crystal & space group & case & theory & remark & result & expt. \\
\hline
CoAl (cobalt aluminide) & P6₃/mmc, #194 & In replacing Al, x_In = 25% & DFT (PBE) & - & density of states within about 0.4 eV of the Fermi level 0.844 states/eV per atom; spin polarisation near the Fermi level -35.86 %; net spin moment of the cell 2.644 μB; largest spin moment on one atom 0.776 μB & - \\
ordered InP₀.₆Sb₀.₄ & I4̄m2, #119 & (100) facet, film 8.7 angstroms in thickness & PBE+D3 & - & calculated smallest direct gap 0.773 eV & - \\
Si3Ge3N8 & Pm & neutral N vacancy (site 5 of 8), 28-atom cell, from the pure elements & DFT (PBEsol) & - & formation energy 2.70 eV & - \\
ordered AlSe₀.₂₅S₀.₇₅ & P3m1, #156 & - & r²SCAN+D3(BJ) & - & calculated widest gap near the Fermi level 1.601 eV; calculated gap between filled and empty levels 1.601 eV & - \\
NbMoS₂Se₂ & P6̄m2, #187 & - & rev-vdW-DF2 & - & volume 19.8 Å³ per atom & - \\
Ag₂Cd & Immm, #71 & - & DFT (PBE) & - & lattice constant a 3.048 Å; lattice constant b 4.142 Å; lattice constant c 8.971 Å; density 9.624 g/cm³; mean distance to the nearest neighbour 2.968 Å; shortest distance between two atoms 2.963 Å & - \\
Hf₂N₂O & I4/mmm, #139 & (101) facet, film 7.4 angstroms in thickness & DFT (PBEsol) & - & surface energy 1.15 J/m² & - \\
ordered In₀.₅Ga₀.₅N & P3m1, #156 & (112̄0) facet, film 5.0 angstroms in thickness & DFT (PBEsol) & - & ionization energy 5.34 eV & - \\
PtPdTe₄ & P2₁/c, #14 & - & PET-OMAD-S (machine-learned potential) & - & volume 23.8 Å³ per atom & - \\
ordered GaSe₀.₇₅S₀.₂₅ & P3m1, #156 & Te replacing Se (site 2 of 3), 1 in every 12 substituted & HSE06@PBE & - & calculated widest gap near the Fermi level 1.604 eV; calculated gap between filled and empty levels 1.604 eV & - \\
ordered MgS₀.₅Se₀.₂₅Te₀.₂₅ & P3m1, #156 & - & DFT (PBEsol) & - & formation energy -1.18 eV per atom & - \\
CuAu-type copper indium diselenide & - & neutral interstitial O, cell size N_atoms = 32 & B3LYP & - & calculated widest gap near the Fermi level 1.028 eV; calculated gap between filled and empty levels 1.028 eV & undoped CuInSe2 (chalcopyrite, I-42d): band gap 1.0 eV (298 K) \\
GeSiN₂O & Cc, #9 & (010) facet, film 8.5 angstroms in thickness & PBE0@PBE & - & calculated band gap 4.53 eV & - \\
ordered Ge₀.₃₇₅Si₀.₆₂₅ & Pm, #6 & P replacing Si (site 1 of 5), 1 in every 20 substituted & DFT (PBEsol) & - & substitution energy 0.34 eV & - \\
CoAg & P6̄m2, #187 & (112̄0) facet, film 8.1 angstroms in thickness & RPBE & - & magnetic moment 0.86 μB per atom & - \\
Ba₂N (dibarium nitride) & R3̄m, #166 & (112̄0) facet, film 7.8 angstroms in thickness & DFT (PBEsol) & - & surface energy 0.25 J/m² & - \\
GaAlNAs & P3m1, #156 & - & LAK & - & density of states within about 0.4 eV of the Fermi level 0.090 states/eV per atom & - \\
Sn₄Si₄C₅Ge₃ & Pm, #6 & B replacing C (next to 2 Si and 2 Sn), 1 in every 10 substituted & DFT (r2SCAN) & - & density of states within about 0.4 eV of the Fermi level 0.085 states/eV per atom & - \\
ordered TiPtGe₀.₅Si₀.₅ & R3m, #160 & - & DFT (PBEsol) & - & lattice constant a 4.158 Å; lattice constant c 20.39 Å; density 9.571 g/cm³; mean distance to the nearest neighbour 2.527 Å; shortest distance between two atoms 2.508 Å & - \\
Au₃Cu & P4/mmm, #123 & - & PET-OMAD-S (machine-learned potential) & - & formation energy -0.03 eV per atom & Au3Cu (phase not stated): formation enthalpy -16.1 kJ/mol (298 K) \\
In3Al2As5 & Imm2 & - & DFT (PBEsol) & - & volume 25.8 Å³ per atom & - \\
VNi2 & - & (010) film, about 7 Å thick, with Cr for the outermost V & AM05 & - & magnetic moment 0.49 μB per atom & - \\
SrTe & - & (110) film, about 9 Å thick, with Pb for the outermost Sr & DFT (PBEsol) & - & electron affinity 4.32 eV & - \\
Ti₂VCN₂ & P3m1, #156 & neutral N vacancy (next to 3 Ti and 3 V), cell size N_atoms = 24 & DFT (r2SCAN) & - & density of states within about 0.4 eV of the Fermi level 0.434 states/eV per atom & - \\
SnGeSi & C2/m, #12 & (100) facet, H-passivated thin film, t = 12.4 Å & hybrid DFT (HSE06) & - & electron affinity 3.65 eV & - \\
ordered InAl₀.₅Ga₀.₅O₃ & Cm, #8 & - & DFT (LDA) & - & energy of mixing from InGaO3 and InAlO3 in the Cm structure -8.215 meV/atom & - \\
BaCl2 & P-62m & - & HSE06@PBE & - & calculated band gap 5.83 eV & - \\
ε-Ag₃Sn & Pmmn, #59 & (100) facet, film 7.2 angstroms in thickness & DFT (r2SCAN) & - & work function 4.45 eV & - \\
TiPtSi₂ & Pmn2₁, #31 & (100) facet, film 4.0 angstroms in thickness & DFT (PBEsol) & - & work function 4.68 eV & - \\
TiMoS₂Se₂ & P3m1, #156 & As replacing Se (next to 3 Ti), 1 in every 8 substituted & r²SCAN+rVV10 & doubtful: it includes the strain energy of another functional's geometry & substitution energy 1.90 eV & - \\
Ti₂Si₂N₄SO & Cm, #8 & - & DFT (PBE) & doubtful: the cell and its end members may not have kept one structure & energy of mixing from TiSiN2O and TiSiN2S in the Cm structure 7.717 meV/atom & - \\
WC-type niobium nitride & - & (112̄0) facet, film 7.3 angstroms in thickness & PW91 & - & density of states within about 0.2 eV of the Fermi level 0.540 states/eV per atom & - \\